formula	symmetry	theory	computed max. energy gap near EF [eV]	computed energy separation between the highest filled and lowest empty states [eV]
InGaSeTe	No. 160	HSE06+D3(BJ)	0.637	0.637